Calculated properties

[ωB97X-D3(BJ)] gaseous Mg(vinyl)Cl, name: chloro(vinyl)magnesium: Mg-C distance (center to ligand) = 2.053 Å, Mg-Cl distance = 2.186 Å, C-Mg-Cl angle = 178 degrees
[DFT (r2SCAN)] interstitial O in amorphous In-Ga-Zn oxide (In:Ga:Zn = 1:3:6), at a site where it rests at charge 0 as a peroxide ion, with O bonded to Ga at 2.25 Å, In at 2.27 Å, and O bonded to Ga at 1.92 Å, Zn at 2.03 Å, Zn at 2.27 Å (remark: a learned potential made the glass; not checked against measurements, and a related check on crystals missed; a single hole may be bound too weakly; one site in one model): effective correlation energy U = -0.02 eV
[HSE06-D3(BJ)//r2SCAN+rVV10] F/H-terminated AlN(10-10) (one F per surface Al, one H per surface N), etch step *AlF + *NH + HCl(g) → *AlF-Cl + *NH-H (HCl splitting its H-Cl bond over AlF and NH), simulation box with 0.93 nm² in-plane area (remark: not checked against measurements): activation barrier (from the adsorbed state) = 2.25 eV, transition-state energy (relative to the separated reactants) = 1.83 eV, reverse barrier = 0.26 eV
[ωB97X-D3(BJ)] gaseous SnF4(OH2)⁻, doublet, in loosely held pieces, anion of: aquatetrafluorotin: zero-point energy = 0.856 eV, lowest harmonic wavenumber = 28 cm-1, highest harmonic wavenumber = 3816 cm-1
[r2SCAN+rVV10] methylated amorphous SiO2 with 2.8 Si-CH3/nm² and 1.4 OH/nm² (model of SiOCH), reaction O-H* + SiHCl3 → O-SiCl3* + H2, 1.45 nm² of surface per supercell (remark: one patch of a glass that a learned potential made; the slab may have a lower form): length of the new Si-O bond in the product = 1.60 Å
[r2SCAN+rVV10] zero-bias junction of FE Hf0.5Zr0.5O2(001) (Pca2_1) with Ti-terminated TiN(111) on both sides, 8 cation planes thick, ordered alloy, rock-salt TiN strained to fit the film, abrupt single-domain model, polarization counted from cubic fluorite, with 1 O removed for each outermost cation at its top interface, polarized toward the top interface (remark: not checked against measurements; a band edge is near the Fermi level in r2SCAN+rVV10, so carriers may spill into the film): out-of-plane electric field in the film (negative if it opposes the polarization) = -3.8 MV/cm
[PBE0-D3(BJ) on r2SCAN+rVV10 geometries] amorphous SiOₓ with x = 1.75 (modelled as Si40O70), reaction Si-O + NH3 → Si-NH2 + H-O of one molecule with one Si-O bond, at one 1.63 Å bond picked for a low transition state, with the attacked Si bonded to 4 O, and the leaving O to 2 Si at an angle of 140° to the bond (remark: the glass is a bond-switching model): calculated gap of the cell at Γ (before the molecule comes) = 6.54 eV, calculated gap of the cell at Γ (with the molecule beside it, before it reacts) = 6.58 eV, calculated gap of the cell at Γ (at the transition state) = 6.63 eV, calculated gap of the cell at Γ (in the product) = 6.58 eV
[DFT (r2SCAN)] nitrogen incorporated in place of oxygen in the amorphous InGaZnO4 network, O site with Ga, Zn and In neighbors at 1.89, 2.02 and 2.18 Å in the pristine host, Fermi level at the CBM, relative to ½N2 and ½O2 (remark: a learned potential made the glass; not checked against measurements, and a related check on crystals missed; a single hole may be bound too weakly; one site in one model): formation energy (charge 0) = 4.48 eV
[r2SCAN+rVV10] wurtzite ZnO with Mg on 8.33% of the cation sites, stress-free, one quasi-random Zn44Mg4O48 cell: volume per cation site = 23.41 Å³, c/a ratio = 1.607, mean internal parameter u = 0.3803
[rev-vdW-DF2//r2SCAN+rVV10] fluorinated m-HfO2(-111) (18.3 F/nm²) with adsorbed HI, molecular adsorbate, areal density 0.76 nm⁻² (remark: not checked against measurements; the surface is metastable, as it has a lower form; a bond of the surface opens): adsorption energy (negative if bound) = -0.29 eV
[DD-PBE0 on HSE06 geometries] Si2N2O (Cmc21), vacancy of Si next to interstitial H, charge -2, spin 1/2, about C1 symmetry, nucleus: N with 3 Si at 1.72 to 1.75 Å, 2.65 Å from the atom with the most spin: isotropic ¹⁴N hyperfine coupling a = 9.41 MHz, axial ¹⁴N hyperfine coupling b (A∥ = a + 2b) = 4.27 MHz, quadrupole coupling eQVzz/h of ¹⁴N = -1.96 MHz, net spin on the atom (in its Voronoi cell) = 0.073 electrons
[r2SCAN+rVV10//rev-vdW-DF2] Mo(CO)(NO)* → Mo(NO)* + CO* on Mo(111) (remark: the same calculation in rev-vdW-DF2 missed its lab check): activation barrier from the adsorbed reactant = 0.64 eV